First-principles data

AgBS2 (space group P2_1, No. 4) was studied in r2SCAN + spin-orbit coupling, where its valence-band spin-splitting energy equals 20 meV and its spin splitting of the conduction band equals 14 meV.